Simulation summary

Calculations on Sr2BiCoTi2O9 (P3c1) with HSE06 yield a computed electronic band gap of 4.00 eV.

With HSE06, we obtain for CuCdSnGeSiAs5 (P1) a computed electronic band gap of 0.65 eV.

With HSE06, we obtain for V3P5 (Cm) a computed electronic band gap of 0.00 eV.

With GW (G0W0 from HSE06), we obtain for Sb3Se2 (C2/m) (start: HSE06) a computed electronic band gap of 0.50 eV.